DFT results

compound; symmetry; theory; result
tetragonal Ga-Sn-Bi compound Ga₂SnBi₂; I4/mmm; r2SCAN+rVV10; "elastic stiffness constant C11 68.6 GPa; elastic stiffness constant C12 49.3 GPa; elastic stiffness constant C13 45.1 GPa; elastic stiffness constant C33 77.6 GPa; elastic stiffness constant C44 9.2 GPa; elastic stiffness constant C66 22.1 GPa"
orthorhombic Ni-Pd-Au-In compound NiPdAuIn; Pmmm; r2SCAN; "elastic stiffness constant C11 208 GPa; elastic stiffness constant C12 136 GPa; elastic stiffness constant C13 137 GPa; elastic stiffness constant C22 221 GPa; elastic stiffness constant C23 117 GPa; elastic stiffness constant C33 222 GPa"